Compound & Space group & System & Functional & Remark & Result \\
\hline
Ba2MgBiSb & Cmc21 & Sb on Bi's site, in the growth that favours it most & r2SCAN+rVV10 with HSE06 band edges & Its formation energy is below zero at every Fermi level, so either the crystal takes up this defect in bulk, or a competing phase that would limit it isn't listed & E$_{form}$ (E$_{F}$ at midgap) -0.20 eV \\
beta-Sr2SiO4 & P21/c & Sr vacancy, site 4e at 0.31 0.16 0.08 & HSE06 & - & (0/2+) charge transition level above the VBM 0.28 eV; (0/2+) charge transition level below the CBM 6.06 eV; (-/0) charge transition level above the VBM 0.94 eV; (-/0) charge transition level below the CBM 5.40 eV; (2-/-) charge transition level above the VBM 1.25 eV; (2-/-) charge transition level below the CBM 5.09 eV \\
bixbyite In$_{2}$O$_{3}$ & Ia-3 & W dopant on an In site paired with a Sn dopant on an In site & HSE06 & - & binding energy of the complex for Fermi level at the host's own trapped hole's level (> 0 is attractive) -0.99 eV; binding energy of the complex for Fermi level in the middle of the gap (> 0 is attractive) -0.99 eV; binding energy of the complex for Fermi level at the conduction band minimum (> 0 is attractive) -0.51 eV; binding energy of the complex for neutral defects (> 0 is attractive) -0.51 eV \\
Ba$_{3}$Bi$_{2}$Se$_{6}$ & C2/m & (010) facet, top layer Ba$_{3}$Bi$_{2}$Se$_{6}$, then Ba$_{3}$Bi$_{2}$Se$_{6}$, from the bulk band edges & r2SCAN+rVV10 & - & E$_{vac}$ − E$_{VBM}$ 4.7 eV \\